First-principles data

With r2SCAN molecular dynamics, we obtain for the recoil ejection of F from the surface of surface formed when 6.8 F atoms per nm² are added to clean Si(100) with p(2×2) dimer buckling (momentum imparted along the outward normal to the topmost atom, F, held to the surface by 1 F-Si bond, 1.18 nm² surface cell at 0 K) (remark: this method missed its lab check on differences between elements' cohesive energies; from the kinematics of one elastic head-on hit from behind, so not a sputtering threshold) an E_min for He ions to deliver the threshold recoil of 11.8 eV, an E_min for Ne ions to deliver the threshold recoil of 6.80 eV, an E_min for Ar ions to deliver the threshold recoil of 7.77 eV, an E_min for Kr ions to deliver the threshold recoil of 11.3 eV, an E_min for Xe ions to deliver the threshold recoil of 15.4 eV and a threshold electron energy for knock-on ejection of 55.8 keV.